Calculated properties

Within PW6B95-D3(BJ)//ωB97X-D3(BJ), the WCl5···cyclo[OSiH2OSiH2] reactant complex leading to W(OSiH2OSiH2Cl)Cl4 in the gas phase (doublet; second reactant: a molecular model of a siloxane ring of two Si; surface modeled: silica) (remark: not checked against measurements; strong spin-orbit coupling is left out) is found to have an enthalpy at 298 K with respect to the infinitely separated reactants of -97.2 kJ mol⁻¹.

Within PW6B95-D3(BJ)//ωB97X-D3(BJ), the product complex of the gas-phase ligand exchange Co(CH2CHCH2)(CO)3 + SiH3N(CH3)2 → Co(N(CH3)2)(CO)3 + SiH3CH2CHCH2 (singlet) (remark: not checked against measurements) is found to have an enthalpy at 298 K with respect to the infinitely separated reactants of 103.1 kJ mol⁻¹.

Within PW6B95-D3(BJ)//ωB97X-D3(BJ), an intermediate of the gas-phase ligand exchange Sc(MeCp)3 + AlH3 → ScH(MeCp)2 + AlH2(MeCp) (singlet state, after bond formation but before bond cleavage) (remark: not checked against measurements) is found to have an enthalpy at 298 K with respect to the infinitely separated reactants of -130.5 kJ mol⁻¹.

Within ωB97M-V//ωB97X-D3(BJ), the pre-reaction complex of the gas-phase protolysis TaCl5 + CH3OH → Ta(CH3O)Cl4 + HCl (S = 0) (remark: not checked against measurements) is found to have an enthalpy at 298 K with respect to the infinitely separated reactants of -90.0 kJ mol⁻¹.

Within PW6B95-D3(BJ)//ωB97X-D3(BJ), the product-complex minimum on the gas-phase potential energy surface for the protolysis CuCl + HI → CuI + HCl (S = 0) (remark: not checked against measurements) is found to have an enthalpy at 298 K with respect to the infinitely separated reactants of -110.6 kJ mol⁻¹.

the product complex of the gas-phase ligand exchange NbF5 + Al(CH3)3 → Nb(CH3)F4 + Al(CH3)2F (singlet) was studied in r2SCAN-D4//ωB97X-D3(BJ) (remark: not checked against measurements), where its enthalpy at 298 K with respect to the infinitely separated reactants equals -161.2 kJ mol⁻¹.

the product complex of the gas-phase reaction Hf(CH3O)3Cp + HOSiH2OSiH2OH → Hf(OSiH2OSiH2OH)(CH3O)2Cp + CH3OH (singlet; second reactant: a molecular model of a pair of neighbouring silanols; surface modeled: silica) was studied in ωB97M-V//ωB97X-D3(BJ) (remark: not checked against measurements), where its enthalpy at 298 K with respect to the infinitely separated reactants equals -104.7 kJ mol⁻¹.

the product complex of the gas-phase reaction Ru(EtCp)(dmpd) + Si(NH2)4 → Ru(NHSi(NH2)3)(dmpd) + EtCpH (singlet; second reactant: a molecular model of an amino group; surface modeled: silicon nitride; EtCpH: 1-ethylcyclopentadiene, dmpd: 2,4-dimethylpentadienyl) was studied in PW6B95-D3(BJ)//ωB97X-D3(BJ) (remark: not checked against measurements), where its enthalpy at 298 K with respect to the infinitely separated reactants equals 124.8 kJ mol⁻¹.

Within PW6B95-D3(BJ)//ωB97X-D3(BJ), the pre-reaction complex for the gas-phase abstraction reaction Zn(C2H5)2 + Cl → Zn(C2H4)(C2H5) + HCl (S = 1/2) (remark: not checked against measurements) is found to have an enthalpy at 298 K with respect to the infinitely separated reactants of -213.0 kJ mol⁻¹.

the reactant complex of the gas-phase reaction MoO2Br2 + SiF(OH)(OSiH3)2 → MoO2(OSiF(OSiH3)2)Br + HBr (singlet; second reactant: a molecular model of a silanol beside a fluoride; surface modeled: silica) was studied in PBE0-D3(BJ)//ωB97X-D3(BJ) (remark: not checked against measurements), where its enthalpy at 298 K with respect to the infinitely separated reactants equals -39.5 kJ mol⁻¹.

the product complex of the gas-phase protolysis ScCp3 + HCl → ScCp2Cl + CpH (S = 0) was studied in PBE0-D3(BJ)//ωB97X-D3(BJ) (remark: not checked against measurements), where its enthalpy at 298 K with respect to the infinitely separated reactants equals -137.7 kJ mol⁻¹.

the product complex of the gas-phase reaction CoCp(CO)2 + Si(NH2)4 → Co(NHSi(NH2)3)(CO)2 + CpH (singlet; second reactant: a molecular model of an amino group; surface modeled: silicon nitride) was studied in r2SCAN-D4//ωB97X-D3(BJ) (remark: not checked against measurements), where its enthalpy at 298 K with respect to the infinitely separated reactants equals 85.1 kJ mol⁻¹.